Calculated properties

PBEsol, at 300 K with vibrations predicts that zinc blende magnesium selenide has a PBEsol volume at 300 K including vibrational effects of 26.34 Å3/atom.
PBEsol, at 300 K with vibrations predicts that Lu₃TaO₄N₂ [P1, No. 1] has a PBEsol volume at 300 K including vibrational effects of 13.43 Å3/atom.
PBEsol, at 300 K with vibrations predicts that Lu2HfO4S [Cmc21] has a PBEsol volume at 300 K including vibrational effects of 13.69 Å3/atom.
PBEsol, at 300 K with vibrations predicts that Li₄B₃N₃Se₂ [R32, No. 155] has a PBEsol volume at 300 K including vibrational effects of 13.95 Å3/atom.
PBEsol, at 300 K with vibrations predicts that Zr3Ir2Al [Fd-3m] has a PBEsol volume at 300 K including vibrational effects of 18.03 Å3/atom.
PBEsol, at 300 K with vibrations predicts that CoNiBe₂ [Fm3̄m, No. 225] has a PBEsol volume at 300 K including vibrational effects of 8.60 Å3/atom.